Crystal  Symmetry  Case  Functional  Remark  Result
diamond-cubic Ge  -  Ga_Ge-N_Ge associate, at the measured lattice, charge 0, C3v symmetry, local vibrational mode: the 2nd highest of 2  RPBE  -  harmonic wavenumber for a supercell of 64 lattice sites with single-k-point sampling 404 cm⁻¹
SiO2-on-Si3N4 structure  -  O vacancy (charge -1; spin moment 1 μB; 0.4 Å into the amorphous SiO2 from the interface; nearest its centre are Si at 1.4 Å, Si at 1.5 Å and O at 2.2 Å) in a stack  PBEsol on HSE06 geometries  atoms' shifts narrowly missed their lab check; one small model of the interface; the carrier is trapped on other atoms nearby  change in initial-state O 1s binding energy caused by the defect at one atom 2.7 Å from its centre -0.61 eV; change in initial-state N 1s binding energy caused by the defect at one atom 2.7 Å from its centre -1.19 eV; change in initial-state O 1s binding energy caused by the defect at one atom 2.9 Å from its centre -0.33 eV; change in initial-state Si 2p binding energy caused by the defect at one atom 3.3 Å from its centre -1.44 eV; change in initial-state Si 2p binding energy caused by the defect at one atom 3.4 Å from its centre -0.40 eV; change in initial-state N 1s binding energy caused by the defect at one atom 3.6 Å from its centre -0.52 eV
HfO2  Pca21  Al on Hf's site next to a vacancy of O, charge 0, spin 1/2, on the O site with 4 Hf at a mean 2.18 Å, about C1 symmetry, nucleus: Hf with 7 O at 2.06 to 2.25 Å, 3.75 Å from the atom with the most spin  PBEsol on HSE06 geometries  hardly checked against measurements for such a metal; the electron may be partly the host's own; the orbital term is left out, and may be large; the isotropic part lacks core polarization  ¹⁷⁷Hf Fermi contact hyperfine interaction 16.0 MHz; ¹⁷⁷Hf anisotropic hyperfine parameter b (A∥ = a + 2b) 0.61 MHz
hydroxylated α-Al2O3(0001), with 15.3 bridging OH per nm²  -  band of the bend of OH bonded to two Al (the 2nd highest in wavenumber of 7 such; 2 modes per cell) at the reacting site before the step O-H* + (O)2MoF4* → (O)3MoF3* + HF (earlier: MoF6 binds at O-H and loses F as HF, then the grafted group loses F as HF to another O-H), 1.4 nm² cell  rev-vdW-DF2  such values missed their lab check in r2SCAN+rVV10  ω_harm (intensity-weighted mean) 946 cm⁻¹
the gas-phase reaction In(NMe2)(OiPr)2 → In(NMe2)(OiPr) + OiPr  -  -  a collision-limit estimate on r²SCAN-D4//PBE0-D3(BJ)  not checked against measurements  log₁₀ of the upper-bound high-pressure-limit rate coefficient in s⁻¹ at 400 °C 0.1
rhombohedral MoS2  -  Ce_Mo, with the pure elements as reservoirs  r²SCAN+rVV10 with HSE06 band edges  not checked against measurements  midgap formation energy 0.32 eV; preferred defect charge q with the electron chemical potential at mid-gap -2 e
4H-SiC  -  Mg_Si-C_i associate, 4H polytype, charge -2, on the Si site with 4 C at 1.88 to 1.89 Å and the C site with 4 Si at 1.88 to 1.90 Å  r2SCAN  -  q_Bader(C) for one atom 1.1 Å from the defect center -1.39 e; q_Bader(C) for one atom 1.4 Å from the defect center -1.52 e; q_Bader(C) for one atom 2.3 Å from the defect center -2.72 e; q_Bader(Si) for one atom 2.4 Å from the defect center 2.80 e; q_Bader(Si) for one atom 2.5 Å from the defect center 2.74 e; q_Bader(C) for one atom 2.6 Å from the defect center -2.76 e
HfB2  P6/mmm, no. 191  AlB2-type structure, in shear on (0001) along [2-1-10], other stresses relaxed  RPBE  -  τ_true at shear strain γ = 21% 38.0 GPa; τ_true at shear strain γ = 24.5% 39.7 GPa; τ_true at shear strain γ = 28% 40.0 GPa; τ_true at shear strain γ = 31.5% 39.1 GPa; τ_true at shear strain γ = 35% 37.5 GPa
amorphous oxide of In and Zn in the atomic ratio 1:2  -  Zn atom (bonded to 4 O; 3.70 Å from the defect) at an O vacancy with one H 3.9 Å away (charge -1; as H on metal; the missing O was bonded to 1 In and 3 Zn; the metals nearest to the vacant site are In at 1.7 Å, Zn at 1.8 Å, In at 2.4 Å, In at 2.5 Å and Zn at 3.2 Å)  r2SCAN  such values missed their lab check; a learned potential made the glass; it may ionize in a larger cell; metals trap two of the electrons, and in HSE06 such forms are almost never as stable as charge +1; includes a lasting rearrangement of the glass; the sign means little, as η is near 1  ⁶⁷Zn quadrupolar coupling constant C_Q -16.9 MHz; asymmetry parameter of the nuclear quadrupole interaction 0.99
amorphous Ga-Zn oxide (Ga:Zn = 5:1)  -  Ga atom (bonded to 4 O; 3.95 Å from the defect) at interstitial H (charge +1; as a hydroxyl; nearest metals Ga at 2.4 Å, Ga at 2.4 Å, Ga at 2.5 Å, Ga at 2.9 Å and Zn at 3.1 Å)  HSE06 on r²SCAN geometries  such values missed their lab check; a learned potential made the glass  nuclear quadrupole coupling constant C_Q of ⁷¹Ga -21.5 MHz
bare silicon (001) surface with a 2×1 reconstruction  -  band of the bend of SiH bonded to B, two Si and Sn (2 modes per cell) at the reacting site after the step BH3(g) → BH2* + H* (at the two atoms of one dimer (bare Si and bare Sn)), 2.4 nm² cell  PBEsol  not checked against measurements; the product may have lower forms; rough, from few k-points  I_IR per cell (in-plane, x + y) 800 km/mol
bare Ru(0001) surface  -  band of the antisymmetric deformation of CH3 bonded to Si (mixed with the umbrella of CH3 bonded to N; the higher in wavenumber of 2 such; 3 modes per cell) at the reacting site after the step SiMe3* → SiMe2* + Me* (earlier: SiMe3(NMe2) dissociates at its bond to NMe2), 1.0 nm² cell  rev-vdW-DF2  such values missed their lab check in r2SCAN+rVV10; the product may have lower forms  ω_harm (intensity-weighted mean) 1383 cm⁻¹
4H-SiC/SiO2 heterostructure formed on the polar faces  -  C atom (bonded to 1 H at 1.10 Å and 3 Si at 1.86 to 1.87 Å; bonded to the added H; 1.0 Å into the 4H-SiC from the interface at the Si face (0001) of 4H-SiC) at a Si vacancy with added 3 H (charge 0; spin moment 1 μB; 3.1 Å into the 4H-SiC from the interface at the Si face (0001) of 4H-SiC) in a stack  HSE06 ΔSCF  atoms' shifts narrowly missed their lab check; one small model of the interface; the mean of any spin-split line  ΔBE(C 1s) vs. the interior average of defect-free 4H-SiC 0.39 eV
amorphous In-Ga oxide (In:Ga = 1:2)  -  O atom (neighbours Ga at 1.91 Å (which has 5 O), Ga at 2.00 Å (5 O), In at 2.10 Å (5 O)), defect-free, quenched sample 3, 1 eV broadening, energy scale calibrated to ZnO's measured peak  LAK with a full core hole on r²SCAN geometries  such values missed their lab check; a learned potential made the glass  energy of the 5th of 5 peaks in the oxygen K-edge X-ray absorption spectrum 545.4 eV
aqueous-phase reaction of H2O with GeH2(GeH3)-GeH3 (Ge cluster model) that breaks the Ge-Ge bond  -  no further explicit waters, etchant at 1 mol/L, direct path with no adduct  LC-ωPBE-D3(BJ)/SMD//B3LYP-D4  this method missed its lab check; ωB97M-V's barriers for Ge and SiGe are far above those from measured etch rates  largest free energy barrier at 25 °C measured from the reactants or any preceding minimum 218.2 kJ mol⁻¹; common logarithm of the transition-state theory (TST) rate per bond per second in pure water at 25 °C -25.4
gaseous MoH2F  -  name: fluorodihydridomolybdenum  binary-encounter-Bethe (BEB) theory on G0W0 levels//ωB97X-D3(BJ)  not checked against measurements  peak electron-impact TICS 7.65 Å²; electron impact energy at maximum σ_ion 78 eV
Pd2Al3  P-3m1, no. 164  D513 structure, in shear on (0001) along [-12-10], other stresses relaxed  PBEsol  the indices depend on the axes' setting, which may be turned 180° about c from the usual one  τ_true at shear strain γ = 18.4% 9.27 GPa; τ_true at shear strain γ = 19.2% 7.36 GPa; τ_true at shear strain γ = 21% 1.21 GPa
amorphous oxide of In and Ga in the atomic ratio 2:1  -  In atom (with a share of the trapped electrons; neighbours O at 2.07, 2.19, 2.25 and 2.28 Å; nearest metal Ga at 2.68 Å; 1.69 Å from the defect) at an O vacancy (charge 0; the missing O was bonded to 2 In and 2 Ga; nearest metals In at 1.7 Å, Ga at 1.7 Å, In at 2.1 Å, Ga at 2.9 Å and Ga at 3.6 Å)  LAK on r²SCAN geometries  such values missed their lab check, which had only other elements; a learned potential made the glass; includes a lasting rearrangement of the glass  ¹¹⁵In quadrupole coupling C_Q (eQV_zz/h) -288 MHz; asymmetry parameter of the nuclear quadrupole interaction 0.18
[WO2F3(OH)]²⁻(aq) + H⁺(aq) + e⁻ ⇌ [WOF3(OH)2]²⁻(aq)  -  -  r²SCAN-D4/SMD//B3LYP-D4 with 12 explicit outer waters  the method's mean absolute error on like measurements is 0.30 V  standard electrode potential vs SHE -1.05 V
initially bare VN(100) after substitution of 3.0 N per nm², each by 3 Cl  -  removal of one surface atom as V(g), 0.67 nm² cell  rev-vdW-DF2//r²SCAN+rVV10  not checked against measurements; a rebuilt layer, which a real surface needn't reach; an upper bound; its electronic state is in doubt  lowest removal energy found among the sites, with any ligands supplied by the surface 6.44 eV
regular arsenic-arsenic bond near the interface of Al2O3 with the arsenic-terminated (001) face of In0.5Ga0.5As  -  1.2 Å into the In0.5Ga0.5As from interface 1, the upper As-terminated (001) face of In0.5Ga0.5As against Al2O3, at a site bonded to 1 As + 1 Ga + 1 In  HSE06  one site in one model  shortest distance across the site, As-As (charge state +1) 4.29 Å
AB thermal ALD cycle for Cu on Cu(111) with A = Cu(P(CH3)3)Cp and B = N2H4  -  doses: 10 Pa for 2 s then 100 Pa for 10 s, with 5 s purges  a mean-field microkinetic model on r²SCAN+rVV10//rev-vdW-DF2 (worse than guessing on published processes)  this model missed its lab check; the precursor already loosens a ligand as it lands; the model has no sink for the precursor's carbon, so any that stays limits growth; no sign that the precursor is stable; the window has gaps  top of the ALD temperature window over a 50 to 400 °C sweep 400 °C
O2 (one molecule) on pristine free-standing single-layer InSe  -  at the transition state for passing through  r²SCAN+rVV10  the gas bonds to the opening on its way, and may stay there; the molecule can also react with the sheet  highest harmonic vibrational frequency of the guest (sheet fixed) 946 cm⁻¹; 2nd largest harmonic wavenumber from the guest-only partial Hessian (sheet frozen) 384 cm⁻¹; harmonic frequency of the adsorbate's 3rd highest mode (substrate held fixed) 267 cm⁻¹; harmonic frequency of the guest's 4th highest mode (frozen sheet) 146 cm⁻¹; harmonic frequency of the guest's 5th highest mode (frozen sheet) 140 cm⁻¹; magnitude of the imaginary frequency along the path for a fixed sheet 121 cm⁻¹
reaction 2 W(s) + NH3(g) → W2N(s) + 3/2 H2(g)  -  -  rev-vdW-DF2  not checked against measurements  ΔE_rxn (electronic) 0.04 eV; Gibbs free energy of reaction at 200 °C and 1 bar partial pressure of each gas -0.40 eV; Gibbs free energy of reaction at 300 °C and 1 bar partial pressure of each gas -0.43 eV; Gibbs free energy of reaction at 400 °C and 1 bar partial pressure of each gas -0.46 eV
non-crystalline In–Ga–Zn oxide with [In]:[Ga]:[Zn] = 1:1:2  -  In atom (bonded to 6 O; 3.15 Å from the defect) at an O vacancy with one H 3.1 Å away (charge -1; as H on metal; the missing O was bonded to 1 In, 1 Ga and 2 Zn; the metals nearest to the vacant site are In at 1.7 Å, In at 2.1 Å, Zn at 2.2 Å, Ga at 2.7 Å and Zn at 3.2 Å)  r2SCAN  not checked against measurements; a learned potential made the glass; metals trap two of the electrons, and in HSE06 such forms are almost never as stable as charge +1; includes a lasting rearrangement of the glass; without the cell's charged background, about 0.2 eV higher per unit of positive charge; with the core hole its sign may differ  initial-state In 1s core-level binding energy shift relative to the In average in the defect-free film 0.24 eV; initial-state In 1s core-level binding energy shift relative to the same atom in the defect-free structure 0.41 eV
cubic diamond (C)  -  Mo_C, charge -1, spin 1/2, about D2d symmetry, nucleus: C with 4 C at 1.52 to 1.54 Å, 5.06 Å from the atom with the most spin, mean of 4 alike  r²SCAN on HSE06 geometries  in a test radical the isotropic part was over 25% off the all-electron value  ¹³C isotropic hyperfine parameter a_iso 3.27 MHz; ¹³C anisotropic hyperfine parameter b (A∥ = a + 2b) 0.16 MHz
the reaction Hf(N(CH3)2)Cp(NH)* → HfCp(NH)* + N(CH3)2* on Hf/N-terminated HfN(100)  -  -  optB88-vdW//rev-vdW-DF2  the same calculation in rev-vdW-DF2 missed its lab check  activation barrier relative to the adsorbed reactant 1.32 eV
bare Si0.5Ge0.5(100), with buckled dimers (p(2×2))  -  C atom (in C2H5; bonded to 3 H and C) of reacted ZnEt2 (split into C2H5Zn (on Ge) and C2H5 (on Si)), coverage 0.82 per nm²  PBEsol ΔSCF on r²SCAN+rVV10 geometries  not checked against measurements; one random arrangement of the alloy; other products may be lower  C 1s XPS binding-energy shift relative to C bonded to 3 H and C in gaseous diethylzinc (DEZ) -1.06 eV
gas-phase proton-transfer reaction IrCl(CO)3 + H2O2 → Ir(OOH)(CO)3 + HCl  -  -  transition-state theory with Eckart tunneling on PW6B95-D3(BJ)//ωB97X-D3(BJ)  the same calculation in ωB97M-V missed its lab check on rates  log₁₀ of the rate coefficient in cm³ molecule⁻¹ s⁻¹ at 100 °C in the high-pressure limit -23.7; log₁₀ of the rate coefficient in cm³ molecule⁻¹ s⁻¹ at 200 °C in the high-pressure limit -21.9; log₁₀ of the rate coefficient in cm³ molecule⁻¹ s⁻¹ at 300 °C in the high-pressure limit -20.6; log₁₀ of the rate coefficient in cm³ molecule⁻¹ s⁻¹ at 400 °C in the high-pressure limit -19.7
OH-terminated α-cristobalite SiO2(101) with 4.9 single Si-OH groups per nm²  -  band of the C-C stretch of CH3 bonded to C (mixed with the rock of CH3 bonded to C; the higher in wavenumber of 2 such; 2 modes per cell) at the reacting site after the step O-SiMe3* + [AlMe2(OiPr)]2 → O-Al2Me3(OiPr)2* + SiMe4 (earlier: SiMe3(NMe2) binds at O-H and loses NMe2 as HNMe2), 1.6 nm² cell  rev-vdW-DF2  the product may have lower forms  average length of the stretching bonds 1.520 Å
non-crystalline Ga2O3  -  Ga atom (bonded to 4 O; 3.51 Å from the defect) at an O vacancy (charge +2; the missing O was bonded to 4 Ga; nearest metals Ga at 2.0 Å, Ga at 2.1 Å, Ga at 2.5 Å, Ga at 2.7 Å and Ga at 3.1 Å)  r2SCAN  such values missed their lab check; a learned potential made the glass  nuclear quadrupole coupling constant C_Q of ⁷¹Ga -15.8 MHz; asymmetry parameter of the nuclear quadrupole interaction 0.70
AuAl2  Fm-3m, no. 225  Ge impurity, rich limits set by the pure elements or spontaneous vacancies, ignoring other compounds  r2SCAN  this method missed its lab check  equilibrium E_a for Al-vacancy-assisted diffusion from the ground-state site, Au-rich 2.07 eV; equilibrium activation energy Q for diffusion via Al vacancies in the Al-rich limit, measured from its lowest-energy site 3.93 eV